First-principles data

[AM05] La₅Ti₂O₁₂ in C2/m, No. 12, neutral lanthanum-site vacancy (site 2 of 3), 38-atom cell, μ_i = μ_i(pure element) (remark: doubtful: it includes the strain energy of another functional's geometry): defect formation energy = 14.2 eV